Simulation summary

| Crystal | Space group | System | Method | Density of states within about 0.2 eV of the Fermi level [states/eV per atom] |
|---|---|---|---|---|
| WC-type NbN | P-6m2 | (11-20) surface plane, 4.4 Å film | PBE | 0.857 |
| Sn2GaY2As | Amm2 | (010) surface plane, 8.8 Å film | PBEsol | 0.451 |